Simulation summary

| Compound | Space group | Case | Functional | Remark | Result |
|---|---|---|---|---|---|
| hexagonal Zr$_5$Sn$_3$Si | P6$_3$/mcm | relaxed using the r2SCAN functional | r2SCAN+SOC + Boltzmann transport with a constant relaxation time | the same calculation in r2SCAN missed its lab check on Hall coefficients for a constant mean free path; so anisotropic that a polycrystal's value can lie far from the mean | ordinary weak-field Hall coefficient at 295 K (negative if electron-like) (field along a) -2.48 ×10⁻¹⁰ m³/C; ordinary weak-field Hall coefficient at 295 K (negative if electron-like) (field along c) -1.31 ×10⁻¹⁰ m³/C; ordinary weak-field Hall coefficient at 295 K (negative if electron-like) (averaged over directions) -2.09 ×10⁻¹⁰ m³/C |
| bare monoclinic ZrO2(-111) | - | C atom (bonded to 2 H, N and C, and to Zr of the surface) of intact adsorbed Hf(NEtMe)4, coverage 0.75 per nm² | r2SCAN on r2SCAN+rVV10 geometries | - | Bader charge of C (ground state) 0.39 e; Bader charge of C (with the core hole, counting its charge) -0.76 e; adsorbate's gain of Bader electrons with the core hole (which overstates the charge transfer) 0.16 |
| a-In-Ga-Zn-O (In:Ga:Zn = 5:1:3) containing an H_i defect | - | 168-atom supercell, sample 6, E$_F$ at the CBM, referenced to ½H$_2$ | HSE | a learned potential made the glass; not checked against measurements | formation energy at the most stable site (charge +1) -1.39 eV; formation energy at the most stable site (charge -1, counting only the hydride at -1) 1.04 eV; formation energy at the most stable site (charge -1, as a hydroxyl beside two trapped electrons) 0.33 eV |
| amorphous SiO2 with 4.1 OH per nm² | - | reaction [C2H3O2]* + MoCl5 → Cl* + [C2H3O2]MoCl4 at a full inhibitor layer of acetic acid (bound by AcOH + OH* → C2H3O2* + H2O; 3.4 per nm²), less one molecule per cell,, 1.45 nm² cell | r2SCAN+rVV10 | not checked against measurements; one patch of a glass that a learned potential made; the slab has a lower form | reaction energy (from the separated reactants to the adsorbed products) -0.85 eV; reaction energy (from the separated reactants to the separated products) -0.09 eV |